Simulation summary

compound, symmetry, system, method, remark, result
monoclinic CdAlSiN3, "P21, No. 4", "(100) plane strained biaxially by +3%, remaining dimensions unchanged", PBEsol, -, strain energy E_s 27.32 meV/atom; average in-plane stress (tensile positive) 12.14 GPa
trigonal Mg3ZnO4, "P3m1, No. 156", (0001)-plane biaxial strain: -0.75%, PET-OMat-S (machine-learned potential), -, strain energy E_s 1.019 meV/atom; average in-plane stress (tensile positive) -1.799 GPa
tetragonal ZrTiSi, "I4/mmm, No. 139", (001)-plane biaxial strain: +2.4%, PET-OMat-S (machine-learned potential), -, strain energy E_s 14.25 meV/atom; average in-plane stress (tensile positive) 5.130 GPa
cubic FrCsPb2F6, "Fm-3m, No. 225", (111)-plane biaxial strain: -0.8%, PBEsol, -, strain energy E_s 0.431 meV/atom; average in-plane stress (tensile positive) -0.384 GPa
monoclinic Ba2CaNbO6, "C2/m, No. 12", -4.5% uniaxial deformation along [100], PET-MAD-S 1.6 (machine-learned potential), -, strain energy E_s 14.78 meV/atom; uniaxial stress σ (positive in tension) -6.892 GPa
BiSbOS2, P4/nmm, -1.5% biaxial strain in the (001) plane, rVV10, -, strain energy E_s 5.576 meV/atom; average in-plane stress (tensile positive) -2.785 GPa
hexagonal boron nitride, -, -0.75% uniaxial deformation along [1-100], rVV10, -, strain energy E_s 1.327 meV/atom; uniaxial stress σ (positive in tension) -6.247 GPa
monoclinic Mg2Sn2P3As, "C2, No. 5", (001)-plane biaxial strain: +1.5%, r2SCAN, -, strain energy E_s 3.499 meV/atom; average in-plane stress (tensile positive) 1.445 GPa
vacancy-ordered double perovskite rubidium hexachlorostannate(IV), -, -1% uniaxial deformation along [001], r2SCAN+D3(BJ), -, strain energy E_s 0.149 meV/atom; uniaxial stress σ (positive in tension) -0.156 GPa
RbCdYBr5Cl, P1, +1% uniaxial strain along [001], r2SCAN, -, strain energy E_s 0.076 meV/atom; uniaxial stress σ (positive in tension) 0.067 GPa
cubic tin(IV) sulfide, "Fd-3m, No. 227", -2.4% uniaxial deformation along [001], CHGNet 0.3.0 (machine-learned potential), -, strain energy E_s 0.717 meV/atom; uniaxial stress σ (positive in tension) -0.393 GPa
tetragonal Cs2MgI2Cl2, "I4/mmm, No. 139", "under uniaxial strain of -2.25% in the [100] direction, other dimensions fixed", r2SCAN+D3(BJ)-ATM, -, strain energy E_s 2.007 meV/atom; uniaxial stress σ (positive in tension) -0.810 GPa
trigonal GaAlSeS, "P3m1, No. 156", (0001)-plane biaxial strain: -1%, LDA, -, strain energy E_s 1.734 meV/atom; average in-plane stress (tensile positive) -1.253 GPa
Al3PSb2, P3m1, -1.6% uniaxial strain along [0001], PBEsol, -, strain energy E_s 2.271 meV/atom; uniaxial stress σ (positive in tension) -1.699 GPa
B3P2Sb, P3m1, +1% biaxial strain in the (0001) plane, PET-OMat-S (machine-learned potential), -, strain energy E_s 2.725 meV/atom; average in-plane stress (tensile positive) 3.093 GPa
Heusler MnCo2Sn, -, (001)-plane biaxial strain: +3%, HSE06, doubtful, strain energy E_s 10.58 meV/atom; average in-plane stress (tensile positive) 3.310 GPa
cubic Cr6PdPtN2, "Fm-3m, No. 225", applied [001]–[110] shear of +2.25%, SevenNet-l3i5 (machine-learned potential), -, strain energy E_s 0.997 meV/atom; shear stress τ 1.248 GPa
tetragonal WPd2Ag, "P4/mmm, No. 123", "(001) plane strained biaxially by +1.5%, remaining dimensions unchanged", EAM (force field), -, strain energy E_s 6.169 meV/atom; average in-plane stress (tensile positive) 3.875 GPa
chalcopyrite AGS, "I-42d, No. 122", +1.2% uniaxial deformation along [110], PBEsol, -, strain energy E_s 0.646 meV/atom; uniaxial stress σ (positive in tension) 0.823 GPa
rhombohedral Mg2Cd5STe6, "R3m, No. 160", (0001)-plane biaxial strain: +2.4%, PBEsol, -, strain energy E_s 7.979 meV/atom; average in-plane stress (tensile positive) 1.615 GPa
orthorhombic HgMg3Te4, "Amm2, No. 38", "under uniaxial strain of +2% in the [001] direction, other dimensions fixed", SevenNet-l3i5+D3(BJ) (machine-learned potential), -, strain energy E_s 1.749 meV/atom; uniaxial stress σ (positive in tension) 0.825 GPa
B19 MoRh, -, -1.2% uniaxial deformation along [010], PET-OMAD-S (machine-learned potential), -, strain energy E_s 2.024 meV/atom; uniaxial stress σ (positive in tension) -4.130 GPa
orthorhombic TiFe2Co2Au, "Imm2, No. 44", (001)-plane biaxial strain: +1%, CHGNet 0.3.0 (machine-learned potential), -, strain energy E_s 0.854 meV/atom; average in-plane stress (tensile positive) 0.953 GPa
monoclinic ZnN6, "P21/c, No. 14", (001)-plane biaxial strain: -1%, rVV10, -, strain energy E_s 0.399 meV/atom; average in-plane stress (tensile positive) -0.472 GPa